r2SCAN predicts that wurtzite-structure AlN containing 4.17 at.% gallium and 4.17 at.% gadolinium relative to total cations (unstressed, one Al₄₄Ga₂Gd₂N₄₈ SQS, uniform polarity inversion across the flat-layer hexagonal state) has a spontaneous polarization (half the charge switched along c) of 131.3 μC/cm².
r2SCAN+rVV10 predicts that the band of the antisymmetric C-H stretch of CH3 bonded to O (2 modes per cell) at the reacting site after the step O-H* + Hf(MeCp)2Me(OMe) → O-Hf(MeCp)Me(OMe)* + MeCpH on (101) surface of α-cristobalite SiO₂ with 4.9 Q³ silanols/nm² (1.6 nm² supercell) (remark: the product may have lower forms) has a mean length of the stretching bonds of 1.095 Å and a Cartesian force constant between the bond's two atoms (along the bond) of 29.3 eV/Å².